First-principles data

1. bare Cu(111) versus bare amorphous Al2O3, initial uptake of methoxo(methyl)bis(methylcyclopentadienyl)hafnium with no inhibitor, gas-phase precursor at a pressure of 10 Pa: transition-state theory on rev-vdW-DF2//r2SCAN+rVV10 (no better than guessing on published processes) (remark: this method missed its lab check on sticking probabilities; first steps on ideal surfaces, not a film's selectivity; one patch of a glass that a learned potential made; the limits are for a further step that takes 1 s or no time; this approach missed its lab check on selectivity; uptake on Cu(111) may be too high; uptake on bare Al2O3 may be too high) lower limit of log10 of the uptake rate on Cu(111) over that on bare Al2O3 (150 °C) -11.7, lower limit of log10 of the uptake rate on Cu(111) over that on bare Al2O3 (250 °C) -10.9, lower limit of log10 of the uptake rate on Cu(111) over that on bare Al2O3 (350 °C) -10.3, upper limit of log10 of the uptake rate on Cu(111) over that on bare Al2O3 (150 °C) -3.4, upper limit of log10 of the uptake rate on Cu(111) over that on bare Al2O3 (250 °C) -4.2, upper limit of log10 of the uptake rate on Cu(111) over that on bare Al2O3 (350 °C) -3.5